Calculated properties

We ran r²SCAN on Si3Ge (P-4m2) with Cd on 2.08% of the Si sites (7.5×10²⁰ cm⁻³) (ordered alloy, periodic array of neutral dopants, site beside 2 Si and 2 Ge, at the undoped r2SCAN lattice, site symmetry mm2, no spin-orbit coupling) (remark: not checked against measurements; another form is close in energy, and other methods may prefer it; its carriers are neither clearly free nor bound; the valence band edge is ill-defined) and found that its shift on doping of the fourth-lowest level into which the valence band edge splits is 0.349 eV and its spectral weight of the fourth-lowest level into which the valence band edge splits is 35 %.